Calculated properties

YAlO3 (space group Cmcm) was studied in r²SCAN, where its shear modulus equals 132 GPa and its Young's modulus equals 329 GPa.
Within r2SCAN+U+rVV10, MgFe2Si4O12 (space group P-1) is found to have a shear modulus of 34 GPa and a Young's modulus of 89 GPa.
BeCN2 (space group Cmc21) was studied in r²SCAN, where its shear modulus equals 100 GPa and its Young's modulus equals 256 GPa.
Fe3NS2 (space group P1) was studied in r²SCAN, where its shear modulus equals 30 GPa and its Young's modulus equals 82 GPa.
Al2ZrO5 (space group C2/c) was studied in r²SCAN, where its shear modulus equals 115 GPa and its Young's modulus equals 293 GPa.
Within r2SCAN+U, CrRuSbO6 (space group P42nm) is found to have a shear modulus of 116 GPa and a Young's modulus of 299 GPa.
Mg3Fe9O15N (space group R3m) was studied in r²SCAN, where its shear modulus equals 76 GPa and its Young's modulus equals 200 GPa.
AcCoNi2 (space group R-3m) was studied in PBEsol, where its shear modulus equals 29 GPa and its Young's modulus equals 80 GPa.
Zr4V3CrAs4 (space group Pm) was studied in PBEsol, where its shear modulus equals 87 GPa and its Young's modulus equals 224 GPa.
Within r2SCAN+rVV10, Rb3SbTe4 (space group Pnma) is found to have a shear modulus of 7 GPa and a Young's modulus of 17 GPa.
Within r2SCAN+U, Ca(VO)2(PO4)2 (space group Fdd2) is found to have a shear modulus of 74 GPa and a Young's modulus of 185 GPa.
Within r²SCAN, Y2Zr5O10N2 (space group P-1) is found to have a shear modulus of 87 GPa and a Young's modulus of 226 GPa.